Compound & Symmetry & Functional & Shear modulus [GPa] & Young's modulus [GPa] \\
\hline
orthorhombic Zr$_{3}$FeC & Cmcm & r2SCAN meta-GGA & 72 & 181 \\